DFT results

Formula & Space group & System & Functional & Remark & Isotropic hyperfine coupling constant of ¹⁷⁷Hf [MHz] & ¹⁷⁷Hf dipolar HFC A_dip (A∥ = A_iso + 2A_dip) [MHz] \\
\hline
HfO2 & Pca21 & Mg on Hf's site next to N on O's site, charge +2, spin 1/2, on the O site with 3 Hf at a mean 2.10 Å, about C1 symmetry, nucleus: Hf with 6 O at 2.05 to 2.22 Å and 1 N at 2.31 Å, 2.31 Å from the atom with the most spin & r2SCAN on HSE06 geometries & the electron may be partly the host's own; the isotropic part lacks core polarization & -9.99 & 1.03 \\